transition-state theory on optB88-vdW//r2SCAN+rVV10 run on clean (0001) surface of cobalt, MoO2Cl2 adsorbed on a full inhibitor layer of acetic acid (bound by AcOH → C2H3O2* + ½ H2; 6.8 per nm²), in-plane cell area 1.47 nm², pressure of the gas 10 Pa (remark: not checked against measurements; the adsorbed precursor is ionized, so this holds only at about one per cell; with estimated vibrations) finished: log10 of the equilibrium fractional coverage by the intact molecule, ignoring reactions (400 °C) = -7.8
HSE run on 1T-HfS2 [No. 164], Mo in an interstitial position (Mo_i) (remark: a lower state may be missing; a less sure level; this method missed its lab check on levels) finished: emission width at 300 K (electron capture at charge +3) = 0.35 eV
ωB97M-V/SMD//B3LYP-D4 run on 3rd TS of Ga-O scission in Ga2O3 wet etching (etchant H3PO4, water solvent, cluster model GaF2(H2O)-OGa(OH)2(H2O)), 3 further explicit waters, etchant at 1 mol/L, a path on which the metal first binds the new group; at this point: Ga-O breaks finished: Ga-O Wiberg bond order (bond to the leaving group) = 0.08, intrinsic atomic orbital charge on the central Ga = 1.40 e, intrinsic atomic orbital charge on the leaving O = -0.85 e
detailed balance with unit sticking on rev-vdW-DF2 run on Ru(PhEt)(chd) adsorbed on Ru(0001), PhEt: ethylbenzene, chd: 1,3-cyclohexadiene (remark: this method missed its lab check on binding energies) finished: log10 of the desorption rate constant in s⁻¹ (200 °C) = -2.7, log10 of the desorption rate constant in s⁻¹ (300 °C) = 0.9, log10 of the desorption rate constant in s⁻¹ (400 °C) = 3.4
r²SCAN run on hexagonal VSi2 [No. 180], interstitial H (H_i) diffusion, at the highest-energy saddle point for 3D diffusion, H coordinated by 2 Si and 1 V finished: vibrational energy ħω of H in the fixed host (lower of two modes across the path) = 197 meV, vibrational energy ħω of H in the fixed host (higher of two modes across the path) = 231 meV
r2SCAN+rVV10 run on amorphous SiO2 with a surface OH density of 4.1 nm⁻², band of the skeletal bend at CH bonded to two C (mixed with the C-C stretch of CH bonded to two C; skeletal bend at C bonded to two C and Si; the highest in wavenumber of 3 such; one mode per cell) at the reacting site after the step O-H* + SiPh(OMe)3 → O-SiPh(OMe)2* + MeOH, slab model with a cell area of 1.5 nm² (remark: one small patch, and a learned potential made the glass; the product may have lower forms) finished: share of the named motion in the band = 46 %
HSE run on Si2N2O [Cmc21], B on Si's site, in its lowest form at each charge (remark: not checked against measurements) finished: lowest principal value of the elastic dipole (positive if it expands the crystal) (charge -1, Fermi level at the valence band top) = -7.1 eV, middle principal value of the elastic dipole (positive if it expands the crystal) (charge -1, Fermi level at the valence band top) = -6.1 eV, highest principal value of the elastic dipole (positive if it expands the crystal) (charge -1, Fermi level at the valence band top) = -5.4 eV
r2SCAN+rVV10 run on unsupported 8-cation-layer (011) slab cleaved from ferroelectric o-HfO2 (Pca21), 1×2 slab, polar c axis, OH⁻ and H⁺ adsorbed on the positive and negative faces respectively, 1 of each per 74 Å² cell (remark: not checked against measurements) finished: polar displacement in the film's middle as a share of the bulk's (along the bulk's direction) = 88 %, polar displacement of the cations relative to the anions in the film's middle (in-plane magnitude) = 0.210 Å, polar displacement of the cations relative to the anions in the film's middle (toward the positive face) = 0.147 Å
r2SCAN+rVV10 run on monoclinic ZrO2 (P21/c) with compensating vacancies on 1.56% of the O sites and 6.25 cat.% Y successively filling adjacent cation planes perpendicular to the b axis of the polar phase, σ = 0, Zr30Y2O63 supercell (remark: not checked against measurements) finished: energy relative to the polar Pca21 phase = -27.5 meV per formula unit
r²SCAN run on amorphous indium gallium zinc oxide with an atomic ratio of In:Ga:Zn = 2:2:1, Zn atom (bonded to 4 O; 3.81 Å from the defect) at interstitial H (charge -1; as a hydroxyl; nearest metals Zn at 2.6 Å, In at 2.7 Å, In at 2.8 Å, In at 3.0 Å and Ga at 3.2 Å) (remark: not checked against measurements; a learned potential made the glass; metals trap two of the electrons, and in HSE06 such forms are almost never as stable as charge +1; includes a lasting rearrangement of the glass; without the cell's charged background, about 0.2 eV higher per unit of positive charge; with the core hole its sign may differ) finished: initial-state Zn 1s binding-energy shift (relative to its element's mean in the defect-free film) = -0.40 eV, initial-state Zn 1s binding-energy shift (relative to the same atom without the defect) = -0.11 eV
rev-vdW-DF2 run on SiBr4 adsorbed on Si-terminated ZrSi2(021) (axes c < a < b) (remark: this method missed its lab check on binding energies) finished: harmonic free energy of adsorption at 10 Pa (200 °C) = 0.78 eV, harmonic free energy of adsorption at 10 Pa (300 °C) = 1.03 eV, harmonic free energy of adsorption at 10 Pa (400 °C) = 1.28 eV
r2SCAN+rVV10 run on polar orthorhombic (Pca21) HfO2 with Y on 6.25% of the cation sites and F on 3.12% of the anion sites, stress-free, one quasi-random Hf30Y2O62F2 cell finished: volume per cation site = 33.52 Å³, mean polar displacement of the anions from their fluorite sites = 0.282 Å
DD-PBE0 on HSE06 geometries run on InGaZnO4 [P2/m], vacancy of O next to a vacancy of Zn, Ga and Zn ordered in rows, charge +1, spin 1/2, on the O site with 2 Ga and 2 Zn at a mean 1.99 Å, about C1 symmetry, nucleus: O with 3 In at 2.21 to 2.22 Å, with the most spin finished: isotropic ¹⁷O hyperfine coupling a = -48.7 MHz, axial ¹⁷O hyperfine coupling b (A∥ = a + 2b) = -122 MHz, quadrupole coupling eQVzz/h of ¹⁷O = -13.7 MHz, net spin on the atom (in its Voronoi cell) = 0.827 electrons
r2SCAN+rVV10//PBE0-D3(BJ) run on the gas-phase reaction CH3C(CH3)C(CH3)CH3 → CH3C(CH2)C(CH3)CH3 + H (remark: not checked against measurements) finished: reaction enthalpy at 298 K = 331.0 kJ/mol
rev-vdW-DF2//r2SCAN+rVV10 run on bare Cu(111), reaction Hf(NO3)4 → HfN4O12* (with its ring open) at a full inhibitor layer of aniline (bound by aniline → C6H6N* + ½ H2; 5.4 per nm²), 1.48 nm² cell (remark: not checked against measurements; a surface atom is drawn up, over an unknown barrier) finished: reaction energy (from the separated reactants to the adsorbed products) = 0.11 eV
ωB97M-V//ωB97X-D3(BJ) run on gaseous GaMe2(NCO), name: (isocyanato)dimethylgallium finished: change in the cation's energy on relaxing from the neutral's geometry = -0.52 eV